{"compound": "NiRh4Al5", "space_group": "P4/mmm", "method": "r2SCAN meta-GGA", "N(E_F) [per eV per atom]": 0.33}